gaseous Ga(OSiH3), name: (siloxo)gallium
functional: binary-encounter-Bethe (BEB) theory on Hartree-Fock orbitals with an ωB97M-V threshold
remark: not checked against measurements
total cross section for ionization by electron impact at 100 eV: 8.06 Å²
total cross section for ionization by electron impact at 200 eV: 6.52 Å²
total cross section for ionization by electron impact at 500 eV: 4.00 Å²
total cross section for ionization by electron impact at 1000 eV: 2.51 Å²

gaseous BH3(NHMe2), name: (dimethylamine)trihydridoboron
functional: binary-encounter-Bethe (BEB) theory on Hartree-Fock orbitals with an ωB97M-V threshold
remark: not checked against measurements
total cross section for ionization by electron impact at 100 eV: 10.8 Å²
total cross section for ionization by electron impact at 200 eV: 8.48 Å²
total cross section for ionization by electron impact at 500 eV: 4.93 Å²
total cross section for ionization by electron impact at 1000 eV: 2.98 Å²

gaseous SiMeCl3, name: trichloro(methyl)silane
functional: binary-encounter-Bethe (BEB) theory on Hartree-Fock orbitals with an ωB97M-V threshold
remark: not checked against measurements
total cross section for ionization by electron impact at 100 eV: 13.9 Å²
total cross section for ionization by electron impact at 200 eV: 10.8 Å²
total cross section for ionization by electron impact at 500 eV: 6.18 Å²
total cross section for ionization by electron impact at 1000 eV: 3.71 Å²

gaseous InH2(OH), name: dihydrido(hydroxo)indium
functional: binary-encounter-Bethe (BEB) theory on Hartree-Fock orbitals with an ωB97M-V threshold
remark: not checked against measurements
total cross section for ionization by electron impact at 100 eV: 6.47 Å²
total cross section for ionization by electron impact at 200 eV: 5.48 Å²
total cross section for ionization by electron impact at 500 eV: 3.45 Å²
total cross section for ionization by electron impact at 1000 eV: 2.16 Å²

gaseous Si(O)H(OH), name: hydrido(hydroxo)oxosilicon
functional: binary-encounter-Bethe (BEB) theory on Hartree-Fock orbitals with an ωB97M-V threshold
remark: not checked against measurements
total cross section for ionization by electron impact at 100 eV: 6.30 Å²
total cross section for ionization by electron impact at 200 eV: 5.25 Å²
total cross section for ionization by electron impact at 500 eV: 3.20 Å²
total cross section for ionization by electron impact at 1000 eV: 1.97 Å²

gaseous TaMeCl4, name: tetrachloro(methyl)tantalum
functional: binary-encounter-Bethe (BEB) theory on Hartree-Fock orbitals with an ωB97M-V threshold
remark: not checked against measurements; Hartree-Fock's electronic state may differ from DFT's
total cross section for ionization by electron impact at 100 eV: 17.8 Å²
total cross section for ionization by electron impact at 200 eV: 14.0 Å²
total cross section for ionization by electron impact at 500 eV: 8.11 Å²
total cross section for ionization by electron impact at 1000 eV: 4.89 Å²

gaseous WOF4(OMe2), name: (dimethyl ether)tetrafluorooxotungsten
functional: binary-encounter-Bethe (BEB) theory on Hartree-Fock orbitals with an ωB97M-V threshold
remark: not checked against measurements; Hartree-Fock's electronic state may differ from DFT's
total cross section for ionization by electron impact at 100 eV: 14.5 Å²
total cross section for ionization by electron impact at 200 eV: 13.0 Å²
total cross section for ionization by electron impact at 500 eV: 8.44 Å²
total cross section for ionization by electron impact at 1000 eV: 5.33 Å²

gaseous ZrCl3(OCH2CF3), name: trichloro(2,2,2-trifluoroethoxo)zirconium
functional: binary-encounter-Bethe (BEB) theory on Hartree-Fock orbitals with an ωB97M-V threshold
remark: not checked against measurements; Hartree-Fock's electronic state may differ from DFT's
total cross section for ionization by electron impact at 100 eV: 19.0 Å²
total cross section for ionization by electron impact at 200 eV: 16.0 Å²
total cross section for ionization by electron impact at 500 eV: 9.86 Å²
total cross section for ionization by electron impact at 1000 eV: 6.10 Å²

gaseous GeMe2F2, name: difluorodimethylgermane
functional: binary-encounter-Bethe (BEB) theory on Hartree-Fock orbitals with an ωB97M-V threshold
remark: not checked against measurements
total cross section for ionization by electron impact at 100 eV: 9.75 Å²
total cross section for ionization by electron impact at 200 eV: 8.22 Å²
total cross section for ionization by electron impact at 500 eV: 5.07 Å²
total cross section for ionization by electron impact at 1000 eV: 3.14 Å²

gaseous CrO2Me2, name: dimethyldioxochromium
functional: binary-encounter-Bethe (BEB) theory on Hartree-Fock orbitals with an ωB97M-V threshold
remark: not checked against measurements; its ionization threshold is unsure; Hartree-Fock's electronic state may differ from DFT's
total cross section for ionization by electron impact at 100 eV: 11.1 Å²
total cross section for ionization by electron impact at 200 eV: 9.43 Å²
total cross section for ionization by electron impact at 500 eV: 5.86 Å²
total cross section for ionization by electron impact at 1000 eV: 3.64 Å²

gaseous VOCl2, name: dichlorooxovanadium
functional: binary-encounter-Bethe (BEB) theory on Hartree-Fock orbitals with an ωB97M-V threshold
remark: not checked against measurements; its ionization threshold is unsure; Hartree-Fock's electronic state may differ from DFT's
total cross section for ionization by electron impact at 100 eV: 9.82 Å²
total cross section for ionization by electron impact at 200 eV: 8.01 Å²
total cross section for ionization by electron impact at 500 eV: 4.83 Å²
total cross section for ionization by electron impact at 1000 eV: 2.96 Å²

gaseous GaF2(NH2), name: amidodifluorogallium
functional: binary-encounter-Bethe (BEB) theory on Hartree-Fock orbitals with an ωB97M-V threshold
remark: not checked against measurements
total cross section for ionization by electron impact at 100 eV: 6.70 Å²
total cross section for ionization by electron impact at 200 eV: 6.10 Å²
total cross section for ionization by electron impact at 500 eV: 4.10 Å²
total cross section for ionization by electron impact at 1000 eV: 2.66 Å²